Computed values

1. ZnCrO4 in Cmcm, No. 63: r²SCAN+rVV10 mass per unit volume 4.29 g/cm3, decomposition energy ΔE_d (compound minus competing phases) -58 meV atom⁻¹, cohesive energy per atom 4.61 eV/atom
2. Li4BaZn in Pmma, No. 51, NSP calculation: r²SCAN formation energy per atom -0.03 eV/atom
3. TiVSbO6 in P4_2nm, No. 102: r²SCAN+U bulk elastic modulus 222 GPa
4. Ta4Re3Pd(113) slab in P4/mmm, No. 123: r²SCAN work function 4.34 eV
5. CrW2N3(010) slab in Cmcm, No. 63: r²SCAN surface formation energy 2.20 J/m2
6. AgBi6Zr6S19Cl5 in P2_1/m, No. 11: r²SCAN+rVV10 mean atomic volume 24.8 Å3/atom
7. CdZnTe2 in I-42d, (110) surface: r²SCAN+rVV10 ionization potential 5.48 eV
8. Ni2Ir3Ga3 in R-3m, No. 166: r²SCAN G-modulus 96 GPa, Young's modulus 253 GPa
9. TaNiPt2(001) slab in I4/mmm, No. 139, NSP calculation: r²SCAN surface formation energy 2.60 J/m2
10. TbScBr3 in Pbam, No. 55: r²SCAN+rVV10 mass per unit volume 4.63 g/cm3, decomposition energy ΔE_d (compound minus competing phases) 30 meV atom⁻¹
11. BaSrTeO5 in Pnma: HSE calculated E_g 3.60 eV
12. NiP in Cmcm: r²SCAN mass per unit volume 5.63 g/cm3, decomposition energy ΔE_d (compound minus competing phases) 115 meV atom⁻¹, cohesive energy per atom 4.39 eV/atom, N(E_F) 0.35 per eV per atom
13. Pt11Ge6 in C222, No. 21: r²SCAN mass per unit volume 14.60 g/cm3, decomposition energy ΔE_d (compound minus competing phases) 50 meV atom⁻¹, cohesive energy per atom 5.43 eV/atom, N(E_F) 0.34 per eV per atom
14. KAu2Sb2 in P4/nmm: r²SCAN+rVV10 mean atomic volume 25.6 Å3/atom
15. MnNi12Ga2Sb(111) slab in I4/mmm, No. 139: r²SCAN work function 4.70 eV
16. Ba2Ce4Ru11 in P-3m1, No. 164: r²SCAN mean atomic volume 20.4 Å3/atom